Computed values

Zr2Pb2CGe3 (space group Pmm2)
functional: DFT-r2SCAN
volume: 26 Å³ per atom

Al2In3P2As3 (space group Imm2)
functional: MACE-MPA-0 (machine-learned potential)
shear modulus (Hill average): 28.41 GPa
Young's modulus (Hill average): 74.73 GPa
Poisson's ratio (Hill average): 0.315
Vickers hardness (empirical estimate): 4.290 GPa
longitudinal speed of sound in a polycrystal: 4.884 km/s
transverse speed of sound in a polycrystal: 2.537 km/s

Cu8Ag (space group I4/mmm)
functional: PET-OMat-S (machine-learned potential)
bulk modulus: 133 GPa

Ag2ZrSr (space group P4/mmm)
functional: DFT-r2SCAN
density: 6.777 g/cm³
mean distance to the nearest neighbour: 3.059 Å
lattice constant a: 3.575 Å
lattice constant c: 7.564 Å
mean distance from the Ag site to its 5 nearest neighbours: 2.962 Å